## SrLi2AsH (100) (Cmcm, orthorhombic), film thickness 4.2 Å
r²SCAN+SOC results
ionisation energy: 3.63 eV

## HgTl2GeTe4 (100) (I-42m, tetragonal), film thickness 12.5 Å
DFT (LDA) results
ionisation energy: 5.23 eV

## TiZrMgO5 (001) (C2/m, monoclinic), film thickness 10.2 Å
HSEsol results
ionisation energy: 6.76 eV

## MgPSe3 (R-3, rhombohedral), sheet, layer count 3
HSE06+D3 results
ionisation energy: 6.60 eV

## SnFr2I4 (001) (I4/mmm, tetragonal), film thickness 9.6 Å
TASK results
ionisation energy: 4.17 eV

## VZnInF6 (11-20) (P312, trigonal), film thickness 10.7 Å
DFT-r2SCAN results
ionisation energy: 5.47 eV

## MgCaS2 (001) (Cmcm, orthorhombic), film thickness 8.2 Å
DFT-HSE06 results
ionisation energy: 5.78 eV

## hexagonal LaH3O3 (P63/m), (0001) surface, 3.8 Å film
MS1 results
ionisation energy: 5.99 eV

## InTlF3 (110) (C2/m, monoclinic), film thickness 16.7 Å
r²SCAN+SOC results
ionisation energy: 5.94 eV

## InSn2SbTe5 (P2_1, monoclinic), sheet, layer count 2
rev-vdW-DF2 results
ionisation energy: 4.51 eV

## Cs2TeCl4Br2 (100) (I4/mmm, tetragonal), film thickness 11.3 Å
v2-sregTM results
ionisation energy: 6.37 eV

## YLi3As2 (11-20) (P-3m1, trigonal), film thickness 12.6 Å
DFT (LDA) results
ionisation energy: 4.02 eV